Q: What does HSE06 (partly with r2SCAN force constants) + T-matrix and Boltzmann transport give for a Sc_{Al} center in alpha-Al2O3 (N_defect = 1E+20 cm-3, zero defect charge) (remark: the same calculation in r2SCAN missed its lab check)?
A: The mean phonon-defect scattering rate from the force-constant change alone (2 THz) is 0.15 ns⁻¹, the mean phonon-defect scattering rate from the force-constant change alone (3 THz) is 0.82 ns⁻¹, the mean phonon-defect scattering rate from the force-constant change alone (4 THz) is 2.9 ns⁻¹, the mean phonon-defect scattering rate from the force-constant change alone (6 THz) is 27 ns⁻¹, the mean phonon-defect scattering rate from the force-constant change alone (8 THz) is 74 ns⁻¹ and the mean phonon-defect scattering rate from the force-constant change alone (12 THz) is 75 ns⁻¹.

Task: estimate the HSE06 (partly with r2SCAN force constants) + T-matrix and Boltzmann transport result for an Al_{C} center in 3C-SiC (F-43m) (net charge +3, 2 unpaired e⁻, Al relaxes off-site to a V-Al_i-like complex, 1E20 defects/cc, no scattering by free electrons or holes) (remark: the same calculation in r2SCAN missed its lab check on dopants that give free carriers; the defect's scattering is probably a little low; leaves out scattering by the defect's spin or reorientation; from a small supercell, whose images affect the defect strongly).
Answer: mean phonon-defect scattering rate from the force-constant change alone (2 THz) 0.99 ns⁻¹, mean phonon-defect scattering rate from the force-constant change alone (3 THz) 7.2 ns⁻¹, mean phonon-defect scattering rate from the force-constant change alone (4 THz) 44 ns⁻¹, mean phonon-defect scattering rate from the force-constant change alone (6 THz) 330 ns⁻¹, mean phonon-defect scattering rate from the force-constant change alone (8 THz) 190 ns⁻¹ and mean phonon-defect scattering rate from the force-constant change alone (12 THz) 170 ns⁻¹

Q: What does PBEsol (partly with r2SCAN force constants) + T-matrix and Boltzmann transport give for a Cu_{Mg} center in MgO (net charge -1 per defect, number density 1 x 10^20/cm^3, scattering by free charge carriers excluded) (remark: the same calculation in r2SCAN missed its lab check on dopants that give free carriers; the defect's scattering is probably a little low)?
A: The mean phonon-defect scattering rate from the force-constant change alone (2 THz) is 0.44 ns⁻¹, the mean phonon-defect scattering rate from the force-constant change alone (3 THz) is 2.6 ns⁻¹, the mean phonon-defect scattering rate from the force-constant change alone (4 THz) is 56 ns⁻¹, the mean phonon-defect scattering rate from the force-constant change alone (6 THz) is 43 ns⁻¹, the mean phonon-defect scattering rate from the force-constant change alone (8 THz) is 81 ns⁻¹ and the mean phonon-defect scattering rate from the force-constant change alone (12 THz) is 100 ns⁻¹.

Q: What does r2SCAN + T-matrix and Boltzmann transport give for a P_{Ga} center in β-Ga2O3 (Ga tetrahedral site, q = +2, defect density 1e20 cm⁻³, without phonon–carrier scattering) (remark: this method missed its lab check on dopants that give free carriers; the defect's scattering is probably a little low)?
A: The mean phonon-defect scattering rate from the force-constant change alone (1.5 THz) is 2.8 ns⁻¹, the mean phonon-defect scattering rate from the force-constant change alone (2 THz) is 14 ns⁻¹, the mean phonon-defect scattering rate from the force-constant change alone (3 THz) is 74 ns⁻¹, the mean phonon-defect scattering rate from the force-constant change alone (4 THz) is 95 ns⁻¹ and the mean phonon-defect scattering rate from the force-constant change alone (6 THz) is 98 ns⁻¹.

Task: estimate the PBEsol (partly with r2SCAN force constants) + T-matrix and Boltzmann transport result for an Al_{Hf} center in baddeleyite-type HfO2 (net charge +1 per defect, number density 1 x 10^20/cm^3, scattering by free charge carriers excluded) (remark: the same calculation in r2SCAN missed its lab check on dopants that give free carriers; the defect's scattering is probably a little low; the host's anharmonic force constants fit less well than usual; rough, as a distortion around the defect is nearly unstable).
Answer: mean phonon-defect scattering rate from the force-constant change alone (1.5 THz) 110 ns⁻¹, mean phonon-defect scattering rate from the force-constant change alone (2 THz) 29 ns⁻¹, mean phonon-defect scattering rate from the force-constant change alone (3 THz) 70 ns⁻¹, mean phonon-defect scattering rate from the force-constant change alone (4 THz) 81 ns⁻¹, mean phonon-defect scattering rate from the force-constant change alone (6 THz) 110 ns⁻¹ and mean phonon-defect scattering rate from the force-constant change alone (8 THz) 120 ns⁻¹

Task: estimate the PBEsol (partly with r2SCAN force constants) + T-matrix and Boltzmann transport result for a Si_{Ge} center in Ge (N_defect = 1E+20 cm-3, zero defect charge) (remark: the same calculation in r2SCAN missed its lab check; the host's gap nearly or wholly closes in this functional).
Answer: mean phonon-defect scattering rate from the force-constant change alone (0.5 THz) 0.00030 ns⁻¹, mean phonon-defect scattering rate from the force-constant change alone (1 THz) 0.0062 ns⁻¹, mean phonon-defect scattering rate from the force-constant change alone (1.5 THz) 0.077 ns⁻¹, mean phonon-defect scattering rate from the force-constant change alone (2 THz) 1.4 ns⁻¹, mean phonon-defect scattering rate from the force-constant change alone (3 THz) 4.5 ns⁻¹ and mean phonon-defect scattering rate from the force-constant change alone (4 THz) 0.029 ns⁻¹

Q: What does r2SCAN + T-matrix and Boltzmann transport give for a N_{O} center in ZnInGaO4 (R3m) (ordered model, neutral defect with 1 unpaired electron, O site with 3 Ga and 1 Zn nearest neighbors, defect density 1e20 cm⁻³) (remark: this method missed its lab check; leaves out scattering by the defect's spin or reorientation; the real, disordered material conducts heat much less well)?
A: The mean phonon-defect scattering rate from the force-constant change alone (0.5 THz) is 0.0010 ns⁻¹, the mean phonon-defect scattering rate from the force-constant change alone (1 THz) is 0.022 ns⁻¹, the mean phonon-defect scattering rate from the force-constant change alone (1.5 THz) is 0.15 ns⁻¹, the mean phonon-defect scattering rate from the force-constant change alone (2 THz) is 0.72 ns⁻¹, the mean phonon-defect scattering rate from the force-constant change alone (3 THz) is 15 ns⁻¹ and the mean phonon-defect scattering rate from the force-constant change alone (4 THz) is 5.3 ns⁻¹.

Q: What does HSE06 (partly with r2SCAN force constants) + T-matrix and Boltzmann transport give for Fe on Al's site in wurtzite AlN (P63mc) (neutral, 5 unpaired electrons, 1e20 defects/cm³) (remark: the same calculation in r2SCAN missed its lab check; leaves out scattering by the defect's spin or reorientation)?
A: The mean phonon-defect scattering rate from the force-constant change alone (2 THz) is 0.064 ns⁻¹, the mean phonon-defect scattering rate from the force-constant change alone (3 THz) is 0.30 ns⁻¹, the mean phonon-defect scattering rate from the force-constant change alone (4 THz) is 0.88 ns⁻¹, the mean phonon-defect scattering rate from the force-constant change alone (6 THz) is 5.4 ns⁻¹, the mean phonon-defect scattering rate from the force-constant change alone (8 THz) is 23 ns⁻¹ and the mean phonon-defect scattering rate from the force-constant change alone (12 THz) is 13 ns⁻¹.

Task: estimate the r2SCAN + T-matrix and Boltzmann transport result for an I_{P} center in InP (net charge +2 per defect, number density 1 x 10^20/cm^3, scattering by free charge carriers excluded) (remark: this method missed its lab check on dopants that give free carriers; the defect's scattering is probably a little low).
Answer: mean phonon-defect scattering rate from the force-constant change alone (0.5 THz) 0.074 ns⁻¹, mean phonon-defect scattering rate from the force-constant change alone (1 THz) 2.5 ns⁻¹, mean phonon-defect scattering rate from the force-constant change alone (1.5 THz) 53 ns⁻¹, mean phonon-defect scattering rate from the force-constant change alone (2 THz) 65 ns⁻¹ and mean phonon-defect scattering rate from the force-constant change alone (3 THz) 35 ns⁻¹

Q: What does HSE06 (partly with r2SCAN force constants) + T-matrix and Boltzmann transport give for Sb on Ga's site in zinc-blende GaP (F-43m) (charge +2, no free-carrier scattering, 1e20 defects/cm³) (remark: the same calculation in r2SCAN missed its lab check on dopants that give free carriers; the defect's scattering is probably a little low)?
A: The mean phonon-defect scattering rate from the force-constant change alone (0.5 THz) is 0.0013 ns⁻¹, the mean phonon-defect scattering rate from the force-constant change alone (1 THz) is 0.026 ns⁻¹, the mean phonon-defect scattering rate from the force-constant change alone (1.5 THz) is 0.16 ns⁻¹, the mean phonon-defect scattering rate from the force-constant change alone (2 THz) is 0.72 ns⁻¹ and the mean phonon-defect scattering rate from the force-constant change alone (3 THz) is 24 ns⁻¹.

Task: estimate the r2SCAN + T-matrix and Boltzmann transport result for Mo on Sn's site in rutile SnO2 (P42/mnm) (charge +2, no free-carrier scattering, 1e20 defects/cm³) (remark: this method missed its lab check on dopants that give free carriers; the defect's scattering is probably a little low; the change in the bonds probably reaches beyond the atoms calculated).
Answer: mean phonon-defect scattering rate from the force-constant change alone (1.5 THz) 1.7 ns⁻¹, mean phonon-defect scattering rate from the force-constant change alone (2 THz) 54 ns⁻¹, mean phonon-defect scattering rate from the force-constant change alone (3 THz) 65 ns⁻¹, mean phonon-defect scattering rate from the force-constant change alone (4 THz) 73 ns⁻¹, mean phonon-defect scattering rate from the force-constant change alone (6 THz) 64 ns⁻¹ and mean phonon-defect scattering rate from the force-constant change alone (8 THz) 120 ns⁻¹

Q: What does HSE06 (partly with r2SCAN force constants) + T-matrix and Boltzmann transport give for a C_{P} center in cubic AlP (net charge -1 per defect, number density 1 x 10^20/cm^3, scattering by free charge carriers excluded) (remark: the same calculation in r2SCAN missed its lab check on dopants that give free carriers; the defect's scattering is probably a little low)?
A: The mean phonon-defect scattering rate from the force-constant change alone (1 THz) is 0.018 ns⁻¹, the mean phonon-defect scattering rate from the force-constant change alone (1.5 THz) is 0.12 ns⁻¹, the mean phonon-defect scattering rate from the force-constant change alone (2 THz) is 0.55 ns⁻¹, the mean phonon-defect scattering rate from the force-constant change alone (3 THz) is 5.3 ns⁻¹, the mean phonon-defect scattering rate from the force-constant change alone (4 THz) is 29 ns⁻¹ and the mean phonon-defect scattering rate from the force-constant change alone (6 THz) is 120 ns⁻¹.

Q: What does PBEsol (partly with r2SCAN force constants) + T-matrix and Boltzmann transport give for a Mg_{In} center in bixbyite In2O3 (In site with C2 symmetry, charge state -1, free-carrier scattering neglected, defect concentration 1 × 10²⁰ cm⁻³) (remark: the same calculation in r2SCAN missed its lab check on dopants that give free carriers; the defect's scattering is probably a little low)?
A: The mean phonon-defect scattering rate from the force-constant change alone (0.5 THz) is 0.0033 ns⁻¹, the mean phonon-defect scattering rate from the force-constant change alone (1 THz) is 0.057 ns⁻¹, the mean phonon-defect scattering rate from the force-constant change alone (1.5 THz) is 0.33 ns⁻¹, the mean phonon-defect scattering rate from the force-constant change alone (2 THz) is 1.2 ns⁻¹, the mean phonon-defect scattering rate from the force-constant change alone (3 THz) is 12 ns⁻¹ and the mean phonon-defect scattering rate from the force-constant change alone (4 THz) is 37 ns⁻¹.

Task: estimate the PBEsol (partly with r2SCAN force constants) + T-matrix and Boltzmann transport result for Cr on Ge's site in zinc-blende GeSi (F-43m) (ordered model, neutral, 2 unpaired electrons, 1e20 defects/cm³) (remark: the same calculation in r2SCAN missed its lab check; leaves out scattering by the defect's spin or reorientation; from a small supercell, whose images affect the defect strongly; the real, disordered material conducts heat much less well).
Answer: mean phonon-defect scattering rate from the force-constant change alone (0.5 THz) 0.046 ns⁻¹, mean phonon-defect scattering rate from the force-constant change alone (1 THz) 0.82 ns⁻¹, mean phonon-defect scattering rate from the force-constant change alone (1.5 THz) 5.5 ns⁻¹, mean phonon-defect scattering rate from the force-constant change alone (2 THz) 48 ns⁻¹, mean phonon-defect scattering rate from the force-constant change alone (3 THz) 71 ns⁻¹ and mean phonon-defect scattering rate from the force-constant change alone (4 THz) 63 ns⁻¹

Task: estimate the HSE06 (partly with r2SCAN force constants) + T-matrix and Boltzmann transport result for a H_{i} center in cubic BN (neutral charge state, 1 unpaired electron, defect concentration 1 × 10²⁰ cm⁻³) (remark: the same calculation in r2SCAN missed its lab check; leaves out scattering by the defect's spin or reorientation; from a small supercell, whose images affect the defect strongly).
Answer: mean phonon-defect scattering rate from the force-constant change alone (3 THz) 0.045 ns⁻¹, mean phonon-defect scattering rate from the force-constant change alone (4 THz) 0.15 ns⁻¹, mean phonon-defect scattering rate from the force-constant change alone (6 THz) 0.98 ns⁻¹, mean phonon-defect scattering rate from the force-constant change alone (8 THz) 4.6 ns⁻¹, mean phonon-defect scattering rate from the force-constant change alone (12 THz) 91 ns⁻¹ and mean phonon-defect scattering rate from the force-constant change alone (16 THz) 74 ns⁻¹

Q: What does r2SCAN + T-matrix and Boltzmann transport give for a Na_{Zn} center in ZnO (net charge -1 per defect, number density 1 x 10^20/cm^3, scattering by free charge carriers excluded) (remark: this method missed its lab check on dopants that give free carriers; the defect's scattering is probably a little low)?
A: The mean phonon-defect scattering rate from the force-constant change alone (1.5 THz) is 2.1 ns⁻¹, the mean phonon-defect scattering rate from the force-constant change alone (2 THz) is 9.1 ns⁻¹, the mean phonon-defect scattering rate from the force-constant change alone (3 THz) is 33 ns⁻¹ and the mean phonon-defect scattering rate from the force-constant change alone (4 THz) is 23 ns⁻¹.

Task: estimate the HSE06 (partly with r2SCAN force constants) + T-matrix and Boltzmann transport result for a C_{B} center in zinc-blende BP (F-43m) (net charge +1 per defect, number density 1 x 10^20/cm^3, scattering by free charge carriers excluded) (remark: the same calculation in r2SCAN missed its lab check on dopants that give free carriers).
Answer: mean phonon-defect scattering rate from the force-constant change alone (1.5 THz) 0.0011 ns⁻¹, mean phonon-defect scattering rate from the force-constant change alone (2 THz) 0.0037 ns⁻¹, mean phonon-defect scattering rate from the force-constant change alone (3 THz) 0.022 ns⁻¹, mean phonon-defect scattering rate from the force-constant change alone (4 THz) 0.082 ns⁻¹, mean phonon-defect scattering rate from the force-constant change alone (6 THz) 0.73 ns⁻¹ and mean phonon-defect scattering rate from the force-constant change alone (8 THz) 4.6 ns⁻¹

Q: What does HSE06 (partly with r2SCAN force constants) + T-matrix and Boltzmann transport give for a Nb_{C} center in C (Fd-3m) (defect charge +1, Nb in a relaxed off-site position, scattering by free carriers excluded, 1e20 defects per cm³) (remark: the same calculation in r2SCAN missed its lab check on dopants that give free carriers; from a small supercell, whose images affect the defect strongly)?
A: The mean phonon-defect scattering rate from the force-constant change alone (4 THz) is 0.36 ns⁻¹, the mean phonon-defect scattering rate from the force-constant change alone (6 THz) is 1.9 ns⁻¹, the mean phonon-defect scattering rate from the force-constant change alone (8 THz) is 6.5 ns⁻¹, the mean phonon-defect scattering rate from the force-constant change alone (12 THz) is 53 ns⁻¹, the mean phonon-defect scattering rate from the force-constant change alone (16 THz) is 190 ns⁻¹ and the mean phonon-defect scattering rate from the force-constant change alone (24 THz) is 150 ns⁻¹.

Task: estimate the PBEsol (partly with r2SCAN force constants) + T-matrix and Boltzmann transport result for a Na_{i} center in Si (net charge +1 per defect, number density 1 x 10^20/cm^3, scattering by free charge carriers excluded) (remark: the same calculation in r2SCAN missed its lab check on dopants that give free carriers).
Answer: mean phonon-defect scattering rate from the force-constant change alone (1 THz) 0.026 ns⁻¹, mean phonon-defect scattering rate from the force-constant change alone (1.5 THz) 0.15 ns⁻¹, mean phonon-defect scattering rate from the force-constant change alone (2 THz) 0.54 ns⁻¹, mean phonon-defect scattering rate from the force-constant change alone (3 THz) 12 ns⁻¹, mean phonon-defect scattering rate from the force-constant change alone (4 THz) 56 ns⁻¹ and mean phonon-defect scattering rate from the force-constant change alone (6 THz) 140 ns⁻¹

Task: estimate the HSE06 (partly with r2SCAN force constants) + T-matrix and Boltzmann transport result for a Sn_{As} center in cubic BAs (F-43m) (net charge -1 per defect, number density 1 x 10^20/cm^3, scattering by free charge carriers excluded) (remark: the same calculation in r2SCAN missed its lab check on dopants that give free carriers).
Answer: mean phonon-defect scattering rate from the force-constant change alone (1.5 THz) 0.018 ns⁻¹, mean phonon-defect scattering rate from the force-constant change alone (2 THz) 0.059 ns⁻¹, mean phonon-defect scattering rate from the force-constant change alone (3 THz) 0.46 ns⁻¹, mean phonon-defect scattering rate from the force-constant change alone (4 THz) 5.0 ns⁻¹, mean phonon-defect scattering rate from the force-constant change alone (6 THz) 20 ns⁻¹ and mean phonon-defect scattering rate from the force-constant change alone (8 THz) 8.4 ns⁻¹

Task: estimate the r2SCAN + T-matrix and Boltzmann transport result for a Na_{Ga} center in GaN (net charge -2 per defect, number density 1 x 10^20/cm^3, scattering by free charge carriers excluded) (remark: this method missed its lab check on dopants that give free carriers; the defect's scattering is probably a little low).
Answer: mean phonon-defect scattering rate from the force-constant change alone (1 THz) 0.12 ns⁻¹, mean phonon-defect scattering rate from the force-constant change alone (1.5 THz) 0.65 ns⁻¹, mean phonon-defect scattering rate from the force-constant change alone (2 THz) 2.4 ns⁻¹, mean phonon-defect scattering rate from the force-constant change alone (3 THz) 48 ns⁻¹, mean phonon-defect scattering rate from the force-constant change alone (4 THz) 88 ns⁻¹ and mean phonon-defect scattering rate from the force-constant change alone (6 THz) 60 ns⁻¹

Q: What does PBEsol (partly with r2SCAN force constants) + T-matrix and Boltzmann transport give for a W_{Ga} center in GaAs (q = +1, S = 2/2, without phonon–carrier scattering, n_def = 1×10²⁰ cm⁻³) (remark: the same calculation in r2SCAN missed its lab check on dopants that give free carriers; the defect's scattering is probably a little low; leaves out scattering by the defect's spin or reorientation)?
A: The mean phonon-defect scattering rate from the force-constant change alone (0.5 THz) is 0.027 ns⁻¹, the mean phonon-defect scattering rate from the force-constant change alone (1 THz) is 0.68 ns⁻¹, the mean phonon-defect scattering rate from the force-constant change alone (1.5 THz) is 7.6 ns⁻¹, the mean phonon-defect scattering rate from the force-constant change alone (2 THz) is 32 ns⁻¹, the mean phonon-defect scattering rate from the force-constant change alone (3 THz) is 32 ns⁻¹ and the mean phonon-defect scattering rate from the force-constant change alone (4 THz) is 9.7 ns⁻¹.

Q: What does HSE06 (partly with r2SCAN force constants) + T-matrix and Boltzmann transport give for a Hf_{Al} center in AlAs (net charge +1 per defect, number density 1 x 10^20/cm^3, scattering by free charge carriers excluded) (remark: the same calculation in r2SCAN missed its lab check on dopants that give free carriers; the defect's scattering is probably a little low)?
A: The mean phonon-defect scattering rate from the force-constant change alone (0.5 THz) is 0.032 ns⁻¹, the mean phonon-defect scattering rate from the force-constant change alone (1 THz) is 0.58 ns⁻¹, the mean phonon-defect scattering rate from the force-constant change alone (1.5 THz) is 3.8 ns⁻¹, the mean phonon-defect scattering rate from the force-constant change alone (2 THz) is 18 ns⁻¹, the mean phonon-defect scattering rate from the force-constant change alone (3 THz) is 59 ns⁻¹ and the mean phonon-defect scattering rate from the force-constant change alone (4 THz) is 38 ns⁻¹.

Q: What does PBEsol (partly with r2SCAN force constants) + T-matrix and Boltzmann transport give for C on Si's site in beta-Si3N4 (P63/m) (neutral, 1e20 defects/cm³) (remark: the same calculation in r2SCAN missed its lab check; this method makes the pure crystal's conductivity far too high)?
A: The mean phonon-defect scattering rate from the force-constant change alone (2 THz) is 0.15 ns⁻¹, the mean phonon-defect scattering rate from the force-constant change alone (3 THz) is 1.2 ns⁻¹, the mean phonon-defect scattering rate from the force-constant change alone (4 THz) is 2.1 ns⁻¹, the mean phonon-defect scattering rate from the force-constant change alone (6 THz) is 12 ns⁻¹, the mean phonon-defect scattering rate from the force-constant change alone (8 THz) is 45 ns⁻¹ and the mean phonon-defect scattering rate from the force-constant change alone (12 THz) is 77 ns⁻¹.

Task: estimate the HSE06 (partly with r2SCAN force constants) + T-matrix and Boltzmann transport result for a F_{As} center in InAs (defect charge +2, F in a relaxed off-site position, scattering by free carriers excluded, 1e20 defects per cm³) (remark: the same calculation in r2SCAN missed its lab check on dopants that give free carriers; the defect's scattering is probably a little low).
Answer: mean phonon-defect scattering rate from the force-constant change alone (0.5 THz) 0.78 ns⁻¹, mean phonon-defect scattering rate from the force-constant change alone (1 THz) 45 ns⁻¹, mean phonon-defect scattering rate from the force-constant change alone (1.5 THz) 75 ns⁻¹ and mean phonon-defect scattering rate from the force-constant change alone (2 THz) 81 ns⁻¹